First-principles data

ωB97X-D3(BJ) predicts that gaseous Ga(vinyl)2⁻ (singlet, anion of: divinylgallium) has a Hirshfeld charge on the Ga atom of -0.14 e and a Hirshfeld charge on each vinyl ligand of -0.43 e. HISS predicts that N-doped amorphous In-Ga-O (one N_O, In:Ga = 1:2) (at an O site originally bonded to Ga at 1.90 Å, Ga at 1.90 Å, Ga at 1.97 Å, In at 2.54 Å, Fermi level at the conduction band minimum, against ½N2 and ½O2) (remark: a learned potential made the glass; not checked against measurements, and a related check on crystals missed; a single hole may be bound too weakly; one site in one model) has a formation energy (charge 0) of 4.90 eV. optB88-vdW//rev-vdW-DF2 predicts that surface decomposition of CH$_{3}$CH$_{2}$CH$_{3}$* to CH$_{3}$CH$_{2}$CH$_{2}$* + H* on the Al termination of Al$_{3}$Ti(110) (remark: the same calculation in rev-vdW-DF2 missed its lab check) has an activation barrier from the adsorbed reactant of 1.69 eV and an energy of the transition state relative to the gas-phase reactant of 1.35 eV. RPBE gives Al vacancy in RhAl in Pm-3m (remark: the same calculation in r2SCAN missed its lab check on diffusion in compounds) a migration barrier of 1.94 eV and an activation energy of diffusion, formation plus migration (stoichiometric crystal at 300 °C) of 2.70 eV. r2SCAN+rVV10 on rescaled PBEsol geometries gives the (4 4 -1) surface of NiAl in Pm-3m (unreconstructed, vicinal to (110), second lowest-energy edge termination in PBEsol at midway chemical potentials, whose least coordinated atom is Ni with 7 neighbours, with 0.5 fewer Al atoms per period than the crystal and its terraces would have) (remark: not checked against measurements) a work function of 4.78 eV. r2SCAN+rVV10 predicts that the reaction B-O + HF → B-F + H-O of one molecule with one B-O bond in BPSG with an atomic ratio B:P:Si = 3:2:14 (modeled as Si$_{28}$B$_{6}$P$_{4}$O$_{75}$) (at one 1.35 Å bond picked as typical, with the attacked B bonded to 3 O, and the leaving O to 1 B and 1 Si at an angle of 142° to the bond, in the product) (remark: the glass is a bond-switching model) has a distance from the attacked B to the leaving O of 2.31 Å, a distance from the attacked B to the molecule's F of 1.34 Å, a distance from the molecule's F to the transferred H of 3.33 Å and a distance from the leaving O to the transferred H of 0.97 Å. scalar-relativistic LDA predicts that a single gas-phase pair of neutral Ar and Hf atoms (lowest electronic state found, relative to the separate atoms) (remark: not checked against measurements; lacks spin-orbit coupling, which matters here) has an interaction energy (2.8 Å apart) of 0.003 eV, an interaction energy (3 Å apart) of -0.030 eV, an interaction energy (3.25 Å apart) of -0.037 eV and an interaction energy (3.5 Å apart) of -0.054 eV. ωB97M-V//r2SCAN+rVV10 predicts that the reaction O-H* + TiCl4 → O-TiCl3* + HCl (first ligand exchange) on amorphous InGaZnO4 with 6.9 OH per nm² (1.16 nm² cell) (remark: r2SCAN+rVV10 missed its lab check on barriers; a barrierless path may exist; one patch of a glass that a learned potential made; other bonds change too) has an activation barrier (from the start of the path) of 1.33 eV, a transition-state energy (relative to the separated reactants) of -1.19 eV, a reverse barrier (from the adsorbed products) of 0.36 eV and an overall barrier (largest rise from any state to a later one, desorption included) of 1.33 eV. HSE06-D3(BJ)//r2SCAN+rVV10 with a CCSD(T) cluster correction predicts that the etch step (*Si)3Si• + BCl3(g) → (*Si)3SiCl + BCl2(g) (the dangling bond taking Cl from BCl3) on Si(111) with a single hydrogen atom chemisorbed on each first-layer silicon atom (1.15 nm² cell) (remark: this method missed its lab check on barriers; semilocal DFT tends to lower or remove radicals' barriers) has a transition-state energy (relative to the separated reactants) of 0.81 eV and a reverse barrier (from the adsorbed products) of 0.26 eV. DFT-LDA gives the monoclinic P21/c phase of HfO$_{2}$ with 12.5% of its cations replaced by silicon atoms grouped on neighbouring sites (stress-free, Hf28Si4O64 cell) (remark: not checked against measurements; the monoclinic phase is strongly distorted) a mean optical permittivity of 4.84. scalar-relativistic ωB97M-V predicts that an isolated pair of neutral V and Ge atoms (lowest electronic state found, relative to the separate atoms) (remark: not checked against measurements) has an interaction energy (1.2 Å apart) of 40.37 eV, an interaction energy (1.3 Å apart) of 25.58 eV, an interaction energy (1.4 Å apart) of 16.12 eV, an interaction energy (1.5 Å apart) of 9.814 eV, an interaction energy (1.6 Å apart) of 5.646 eV and an interaction energy (1.8 Å apart) of 1.206 eV. HSE06 on r2SCAN geometries predicts that an O atom (bonded to 2 In and 2 Zn; 3.56 Å from the defect) at an O vacancy holding one H (charge +1; as H on metal; the missing O was bonded to 1 In, 1 Ga and 1 Zn; nearest metals Ga at 1.7 Å, Zn at 1.9 Å, In at 2.9 Å, Zn at 3.5 Å and Ga at 3.5 Å) in amorphous In-Ga-Zn-O (In:Ga:Zn = 1:2:1) (remark: such values missed their lab check; a learned potential made the glass; includes a lasting rearrangement of the glass) has a quadrupole coupling C_Q of ¹⁷O of 1.45 MHz.